Simulation summary

formula  symmetry  case  functional  mean outward shift of the defect site's first shell of neighbours [Å]  largest shift of a host atom [Å]
hexagonal ScOsGe  No. 189  neutral Os monovacancy, 27 atoms per supercell  r2SCAN  -0.029  0.246
orthorhombic TiTaMo₂Al₈  No. 44  neutral Al monovacancy (next to 8 Al, 2 Mo, 1 Ta and 1 Ti), 36 atoms per supercell  r2SCAN  -0.043  0.224
Nb5Cr  Cmmm  neutral Cr-on-Nb antisite (site 3 of 3), 24-atom cell  r2SCAN  -0.041  0.083
CaY8  I4/mmm  neutral Y vacancy (next to 2 Ca and 10 Y), 27-atom cell  r2SCAN  0.023  0.356
tetragonal ZrTa₃C₄  No. 139  neutral C monovacancy (next to 5 Ta and 1 Zr), 40 atoms per supercell  r2SCAN  0.110  0.123
monoclinic FrCuCl₃  No. 15  neutral Fr monovacancy, 30 atoms per supercell  r2SCAN  0.052  0.249
rhombohedral NiPtF₆  No. 148  neutral Ni monovacancy, 32 atoms per supercell  PBEsol  0.074  0.077
rhombohedral ordered ZnS₀.₇₅Te₀.₂₅  No. 160  neutral S monovacancy (site 5 of 6), 48 atoms per supercell  HSE06  -0.198  0.744
rhombohedral Bi₂AsSe  No. 166  neutral As-on-Bi antisite, 28 atoms per supercell  r2SCAN  -0.056  0.292
trigonal La₃IrIn₃Sn₂  No. 157  neutral La monovacancy, 27 atoms per supercell  r2SCAN  -0.040  0.250
post-perovskite NaZnF3  Cmcm  neutral F vacancy (site 1 of 2), 30-atom cell  r2SCAN  -0.129  0.138
CoNi  P-3m1  neutral Co-on-Ni antisite, 36-atom cell  r2SCAN  -0.004  0.009
trigonal Zr₃PtNi₂Zn₃  No. 157  neutral Zn-on-Zr antisite, 27 atoms per supercell  r2SCAN  -0.027  0.204
orthorhombic Ti₂VSi₂Ge  No. 65  neutral vanadium-on-Ge antisite, 36 atoms per supercell  r2SCAN  -0.042  0.206
orthorhombic ordered Ge₀.₂₅Si₀.₇₅  No. 59  neutral Si monovacancy (next to 2 Ge and 2 Si), 32 atoms per supercell  r2SCAN  -0.242  0.390
Ta2NbV3N6  P-6  neutral V-on-Ta antisite (site 2 of 2), 36-atom cell  r2SCAN  -0.031  0.036
tetragonal Ca₄Ni₃Bi₈  No. 115  neutral Bi monovacancy (site 1 of 4), 30 atoms per supercell  r2SCAN  -0.019  0.456
rhombohedral YLuO₃  No. 161  neutral Y-on-Lu antisite, 30 atoms per supercell  HSE06  0.026  0.037
Sr2TeBr2  P-3m1  neutral Br vacancy, 30-atom cell  r²SCAN+D3(BJ)  -0.157  0.250
CaSiF6  R-3  neutral Si vacancy, 32-atom cell  r2SCAN  0.043  0.568
tetragonal HfSiS  No. 129  neutral S monovacancy, 24 atoms per supercell  r2SCAN  0.015  0.062
orthorhombic Ta₂Rh₃Ni₃  No. 47  neutral Ta monovacancy, 32 atoms per supercell  PBEsol  -0.023  0.062
trigonal Zr₂Ge  No. 157  neutral Ge monovacancy (site 2 of 2), 27 atoms per supercell  r2SCAN  0.013  0.177
cubic PtTe₂  No. 205  neutral Te monovacancy, 24 atoms per supercell  r2SCAN  0.143  0.229